Compound	Space group	Case	Functional	Remark	Result
TiSi₂	Cmcm, no. 63	molybdenum substitutional on silicon (Mo_Si), the lowest of the inequivalent sites	r2SCAN meta-GGA	-	Bader charge of Mo -0.12 e; magnetic moment of Mo 0 μB; relaxation volume 6.7 Å³; shortest Mo-Si distance 2.57 Å; shortest Mo-Ti distance 2.64 Å
2H-MoS2	P63/mmc	Cl on S's site next to Se on S's site, 2H polytype, at the measured lattice, charge +1	r2SCAN meta-GGA	-	Bader charge of Mo (mean over 3 atoms 1.9 Å from the defect's centre) 1.20 e; Bader charge of S (mean over 6 atoms 3.5 Å from the defect's centre) -0.60 e; Bader charge of S (mean over 5 atoms 3.6 Å from the defect's centre) -0.61 e
Al₂Au	Fm3̄m, no. 225	molybdenum substitutional on gold (Mo_Au)	r2SCAN meta-GGA	-	Bader charge of Mo -3.75 e; magnetic moment of Mo 0.4 μB; relaxation volume 5.7 Å³; shortest Mo-Al distance 2.58 Å
bare (110)-oriented molybdenum surface	-	surface Mo atom (bonded to 10 Mo, and to O of the adsorbate; 0.2 Å above the adsorbate-free surface's top heavy atom; one of 2 alike) beside intact adsorbed Ti(OMe)4, coverage 0.89 per nm²	r2SCAN on r2SCAN+rVV10 geometries	-	Bader charge of Mo (ground state) 0.29 e; Bader charge of Mo (with the core hole, counting its charge) -0.16 e
single interstitial Mo atom in a-TiSi₂O₆	-	charge +3, mean over cells' lowest sites	r2SCAN meta-GGA	a learned potential made the glass	Bader charge of Mo 1.99 e; net spin moment 3 μB
bare (111)-oriented palladium surface	-	Mo atom (bonded to 2 O and 2 Cl, and to Pd of the surface) of intact adsorbed MoO2Cl2, coverage 0.95 per nm²	r2SCAN on r2SCAN+rVV10 geometries	at best metastable, as a reacted form is lower	Bader charge of Mo (ground state) 2.23 e; Bader charge of Mo (with the core hole, counting its charge) 1.78 e; adsorbate's gain of Bader electrons with the core hole (which overstates the charge transfer) 1.15
Ti₃SiC₂	P6₃/mmc, no. 194	molybdenum diffusing interstitially	r2SCAN meta-GGA	-	Bader charge of Mo (at the transition state) -0.54 e; magnetic moment of Mo (at the transition state) 0 μB; relaxation volume (at the transition state) 15.0 Å³; shortest Mo-Si distance (at the transition state) 2.41 Å; shortest Mo-Ti distance (at the transition state) 2.47 Å